{"compound": "HfTa2Nb3", "space_group": "P4/mmm", "method": "DFT (r2SCAN)", "mean Bader basin volume (Hf) [Å³]": 17.8, "mean Bader basin volume (Ta) [Å³]": 19.0, "mean Bader basin volume (Nb) [Å³]": 18.8}
{"compound": "rhombohedral PbMgFe2O6", "space_group": "R3", "method": "r2SCAN+U", "mean Bader basin volume (Pb) [Å³]": 13.8, "mean Bader basin volume (Mg) [Å³]": 4.8, "mean Bader basin volume (Fe) [Å³]": 7.8, "mean Bader basin volume (O) [Å³]": 12.8}